Simulation summary

| crystal | symmetry | case | functional | remark | lowest principal component of the activation elastic dipole tensor, transition state minus the orientation average of the ground state (positive if the crystal expands) [eV] | ΔP_2 (ΔP_1 ≤ ΔP_2 ≤ ΔP_3), principal values of the saddle-point elastic dipole minus the orientation-averaged ground-state dipole, positive = expansive [eV] | ΔP_max, largest principal elastic dipole of the transition state after subtracting the orientation-averaged ground-state dipole (positive for dilatation of the crystal) [eV] |
|---|---|---|---|---|---|---|---|
| theta-alumina | C2/m, monoclinic | O-vacancy-assisted migration of O-site F, path: the lowest for long-range travel along one line, charge +1 | r²SCAN | a doubtful electronic state; not checked against measurements | -1.6 | 4.7 | 9.5 |
| cubic Sc2O3 | Ia-3 | Cu migration by the interstitial mechanism, path: the lowest for long-range travel, charge +1 | PBEsol | a rival form or path lies close; not checked against measurements | -4.6 | 2.6 | 3.9 |
| polar orthorhombic hafnium oxide | Pca2₁, orthorhombic | interstitial Co diffusion, path: the lowest for long-range travel along one line, charge +3 | r²SCAN | a change of spin could lower the barrier; the supercell may bias an open shell's anisotropy; not checked against measurements | -11.6 | -5.3 | 11.6 |
| monoclinic zirconia | - | O-vacancy-assisted migration of O-site N, path: the lowest for long-range travel within one plane, charge +1 | PBEsol | a rival form or path lies close; not checked against measurements | -6.4 | -0.9 | 1.6 |
| bcc molybdenum | - | Mo vacancy (Va_Mo) diffusion, path: a nearest-neighbour hop | r²SCAN | the same calculation in PBEsol missed its lab check | -4.1 | 2.5 | 2.5 |
| zinc-blende SiGe | - | interstitial P diffusion, an ordered alloy, path: the lowest for long-range travel, charge +1 | DD-r2SCAN | a rival form or path lies close; not checked against measurements | -12.6 | -0.2 | 7.2 |
| C (carbon) | Fd3̄m, cubic | C-vacancy-assisted migration of C-site Ge, path: the lowest for long-range travel, charge -2 | PBEsol | the same calculation in r2SCAN missed its lab check | -22.5 | 23.5 | 43.4 |
| HfZrO4 | Pc | N migration by the interstitial mechanism, an ordered alloy, path: the lowest for long-range travel along one line, charge -3 | PBEsol | a rival form or path lies close; not checked against measurements | -8.5 | -6.4 | 5.1 |
| Al | Fm-3m | Mg migration by the vacancy mechanism, path: the lowest for long-range travel, on Al's site, paired with a vacancy of Al | r²SCAN | a rival form or path lies close; the same calculation in PBEsol missed its lab check | -0.5 | 0.8 | 6.1 |
| 4H-silicon carbide | P6₃mc, hexagonal | interstitial Co diffusion, path: the lowest for long-range travel within one plane, charge 0 | PBEsol | the supercell may bias an open shell's anisotropy; not checked against measurements | 1.2 | 7.1 | 14.6 |
| bixbyite indium oxide | - | interstitial Ag diffusion, path: the lowest for long-range travel, charge +1 | r²SCAN | not checked against measurements | 0.3 | 5.9 | 6.7 |
| InGaZnO₄ (IGZO) | P2/m, monoclinic | interstitial Na diffusion, with its cations ordered, path: the lowest for long-range travel along one line, charge +1 | PBEsol | a rival form or path lies close; not checked against measurements | -1.0 | 5.3 | 11.0 |
| rhombohedral perovskite lanthanum aluminate | - | interstitial H diffusion, path: the lowest for long-range travel, charge +1 | r²SCAN | rough, as the host's stress is far from linear; a rival form or path lies close; an unconfirmed saddle; not checked against measurements | -4.5 | 1.0 | 6.1 |
| diamond cubic silicon | - | interstitial B diffusion, path: the lowest for long-range travel, charge -1 | PBEsol | the same calculation in r2SCAN missed its lab check | -5.6 | 6.8 | 11.5 |
| fluorite-type cobalt disilicide | Fm3̄m, cubic | Co-vacancy-assisted migration of Co-site Al, path: the lowest for long-range travel | PBEsol | a rival form or path lies close; not checked against measurements | 1.5 | 5.2 | 9.1 |
| HfSiO4 | I41/amd | La migration by the interstitial mechanism, path: the lowest for long-range travel along one line, charge +3 | HSE06 | not checked against measurements | -28.1 | 12.2 | 22.8 |
| fcc Ir | Fm-3m | Ir migration by the vacancy mechanism, path: a nearest-neighbour hop | PBEsol | this method missed its lab check | -1.9 | 5.3 | 20.4 |
| C54 titanium disilicide | - | Ti-vacancy-assisted migration of Ti-site Al, path: the lowest for long-range travel within one plane | PBEsol | a rival form or path lies close; not checked against measurements | -2.1 | 10.5 | 16.0 |
| rock-salt magnesium oxide | - | Mg-vacancy-assisted migration of Mg-site Na, path: the lowest for long-range travel, charge -3 | HSE06 | the pair may not be bound; a rival form or path lies close; not checked against measurements | -2.0 | -1.9 | 15.6 |
| diamond-cubic germanium | Fd3̄m, cubic | interstitial vanadium diffusion, path: the lowest for long-range travel, charge +1 | r²SCAN | this method missed its lab check | 2.8 | 4.1 | 5.0 |
| θ-tantalum nitride | - | N-vacancy-assisted migration of N-site F, path: the lowest for long-range travel within one plane | r²SCAN | a rival form or path lies close; a doubtful electronic state; not checked against measurements | 0.5 | 8.1 | 11.8 |
| alpha-quartz SiO2 | P3221 | H migration by the interstitial mechanism, path: the lowest for long-range travel along one line, charge -1 | r²SCAN | a rival form or path lies close; not checked against measurements | -2.5 | -1.7 | 1.0 |
| sinoite (disilicon dinitride oxide) | - | interstitial Ru diffusion, path: the lowest for long-range travel along one line, charge +1 | PBEsol | a rival form or path lies close; the supercell may bias an open shell's anisotropy; not checked against measurements | 2.5 | 4.4 | 8.9 |
| MnP-type nickel monosilicide | - | Ni-vacancy-assisted migration of Ni-site Mo, path: the lowest for long-range travel along one line | r²SCAN | a rival form or path lies close; not checked against measurements | 3.3 | 10.9 | 15.4 |
| wurtzite aluminum nitride | - | interstitial H diffusion, path: the lowest for long-range travel within one plane, charge +1 | PBEsol | a rival form or path lies close; not checked against measurements | -11.1 | -2.4 | -1.4 |
| zinc-blende ZnS | F-43m | O migration by the vacancy mechanism, path: the lowest for long-range travel, on S's site, paired with a vacancy of S, charge 0 | HSE06 | a rival form or path lies close; not checked against measurements | 14.2 | 18.7 | 24.8 |
| β-gallium oxide | - | interstitial Mn diffusion, path: the lowest for long-range travel along one line, charge +2 | HSE06 | a rival form or path lies close; the supercell may bias an open shell's anisotropy; not checked against measurements | -18.3 | -3.7 | 6.0 |
| Nb (niobium) | Im3̄m, cubic | Nb-vacancy-assisted migration of Nb-site Re, path: the lowest for long-range travel | r²SCAN | the same calculation in PBEsol missed its lab check | -4.2 | 1.8 | 1.8 |
| wurtzite gallium nitride | P6₃mc, hexagonal | interstitial W diffusion, path: the lowest for long-range travel within one plane, charge +2 | PBEsol | a rival form or path lies close; the supercell may bias an open shell's anisotropy; not checked against measurements | -8.8 | 3.0 | 7.8 |
| rutile tin dioxide | P4₂/mnm, tetragonal | interstitial Mg diffusion, path: the lowest for long-range travel along one line, charge +2 | r²SCAN | not checked against measurements | 2.5 | 2.5 | 2.6 |
| rock-salt titanium nitride | Fm3̄m, cubic | N-vacancy-assisted migration of N-site C, path: the lowest for long-range travel | PBEsol | a rival form or path lies close; not checked against measurements | -8.8 | 6.1 | 25.5 |
| zinc-blende indium phosphide | - | interstitial Mg diffusion, path: the lowest for long-range travel, charge +2 | PBEsol | the same calculation in r2SCAN missed its lab check | -1.3 | 2.0 | 2.0 |